{"compound": "CsBi2Br7", "space_group": "P-1, No. 2", "method": "r²SCAN+rVV10", "magnetic moment [μ_B/atom]": 0.00}
{"compound": "Cr2Ir2C", "space_group": "R-3m, No. 166", "method": "r2SCAN", "magnetic moment [μ_B/atom]": 0.00}
{"compound": "KNaCeTeO6", "space_group": "R3, No. 146", "method": "r²SCAN+rVV10", "V/N [A^3/atom]": 15.3}
{"compound": "SbBr3", "space_group": "P63, No. 173", "method": "HSE06", "calculated minimum direct band gap [eV]": 3.67}